{"compound": "Sc3Zr4Al", "space_group": "Immm", "method": "r²SCAN", "elastic stiffness constant C44 [GPa]": 19.0, "elastic stiffness constant C55 [GPa]": 63.7, "elastic stiffness constant C66 [GPa]": 49.6}
{"compound": "Pt5InGe", "space_group": "P4/mmm, #123", "method": "r²SCAN", "elastic stiffness constant C11 [GPa]": 283, "elastic stiffness constant C12 [GPa]": 194, "elastic stiffness constant C13 [GPa]": 166, "elastic stiffness constant C33 [GPa]": 284, "elastic stiffness constant C44 [GPa]": 75.7, "elastic stiffness constant C66 [GPa]": 104}
{"compound": "Cu5(SeO3)4Cl2", "space_group": "P21/c", "method": "r²SCAN", "elastic stiffness constant C46 [GPa]": -0.7}
{"compound": "Ag2PdIrF8", "space_group": "P-1, #2", "method": "r²SCAN", "elastic stiffness constant C24 [GPa]": -2.0, "elastic stiffness constant C25 [GPa]": -0.1, "elastic stiffness constant C26 [GPa]": -11.7, "elastic stiffness constant C34 [GPa]": 1.0, "elastic stiffness constant C35 [GPa]": -4.0, "elastic stiffness constant C36 [GPa]": -9.0}
{"compound": "BaBi2F12", "space_group": "P1, #1", "method": "r²SCAN+rVV10", "elastic stiffness constant C45 [GPa]": 1.1, "elastic stiffness constant C46 [GPa]": 1.5, "elastic stiffness constant C56 [GPa]": 2.7}
{"compound": "MgAgZn2", "space_group": "Pmmn, #59", "method": "r²SCAN", "elastic stiffness constant C11 [GPa]": 153, "elastic stiffness constant C12 [GPa]": 52.4, "elastic stiffness constant C13 [GPa]": 61.4, "elastic stiffness constant C22 [GPa]": 132, "elastic stiffness constant C23 [GPa]": 54.8, "elastic stiffness constant C33 [GPa]": 94.7}
{"compound": "CsLa(CO3)2", "space_group": "C2/c, #15", "method": "r²SCAN", "elastic stiffness constant C44 [GPa]": 11.7, "elastic stiffness constant C55 [GPa]": 17.3, "elastic stiffness constant C66 [GPa]": 56.2, "elastic stiffness constant C15 [GPa]": 7.0, "elastic stiffness constant C25 [GPa]": -0.5, "elastic stiffness constant C35 [GPa]": 9.7}
{"compound": "Ce2Te4O11Cl2", "space_group": "P-1, #2", "method": "r²SCAN", "elastic stiffness constant C44 [GPa]": 14.0, "elastic stiffness constant C55 [GPa]": 22.4, "elastic stiffness constant C66 [GPa]": 19.4, "elastic stiffness constant C14 [GPa]": 3.5, "elastic stiffness constant C15 [GPa]": 4.6, "elastic stiffness constant C16 [GPa]": -12.5}